Calculated properties

Within HSE06 hybrid DFT, a neutral O interstitial in Ti4Cu3O12 (Im-3) (38-atom cell, from the pure elements) (remark: doubtful: it includes the strain energy of another functional's geometry) is found to have an E_f of 2.1 eV.